crystal & space group & system & theory & remark & result \\
\hline
trigonal CuSnPbBr$_6$ & P312, No. 149 & external pressure of 8 GPa & r²SCAN & - & density of states within about 0.2 eV of the Fermi level 0.216 states/eV per atom \\
rhombohedral ScNiO$_3$ & R3, No. 146 & cell parameters taken from GaNiO$_3$ & GGA-PBEsol & doubtful: the cells may be in different spin or electronic states, so their differences needn't come from the stated change & density of states within about 0.2 eV of the Fermi level 0.331 states/eV per atom; spin polarisation near the Fermi level 99.20 %; largest spin moment on one atom 0.848 μB \\
trigonal IrPtCu & P3m1, No. 156 & - & r²SCAN & - & density of states within about 0.2 eV of the Fermi level 1.240 states/eV per atom; mean Fermi velocity 3.489 10⁵ m/s \\
trigonal ordered Sn$_{0.25}$Si$_{0.75}$ & P3m1, No. 156 & - & r²SCAN & - & density of states within about 0.2 eV of the Fermi level 0.057 states/eV per atom \\